Formula, System, Method, Remark, "Shortest Si–H distance between the molecule and the surface (Si in the molecule, H in the surface) [angstrom]"
"Si0.5Ge0.5(100)-(2×1), with one H on each dimer atom", "SiCl4 adsorbed, 1.22 nm² cell", r2SCAN+rVV10, one random arrangement of the alloy, 3.10